Mo₃Se₂S₄ [#1], freestanding sheet, 1L by PBE+D3(BJ) => mean distance to the nearest neighbour 2.429 Å, height between the outermost atoms 3.465 Å, lattice constant a 5.528 Å
NbV, (100)-cut slab, thickness of about 8 Å, with substitution of the outermost V by Cr by GGA-PBE (remark: doubtful) => mean distance to the nearest neighbour 2.573 Å, height between the outermost atoms 6.225 Å, distance from a replaced site to the nearest atom of the rest of the film 2.479 Å
ilmenite-type zinc metastannate [#148], (0001)-oriented surface, 14.0-Å-thick slab by GGA-PBEsol => mean distance to the nearest neighbour 1.993 Å, distance between the film's outermost nuclei 11.91 Å, shortest distance between two atoms 1.884 Å
Li₅Sn₂ [#166], (0001)-oriented surface, 19.8-Å-thick slab by GGA-PBE => mean distance to the nearest neighbour 2.831 Å, distance between the film's outermost nuclei 19.35 Å, shortest distance between two atoms 2.778 Å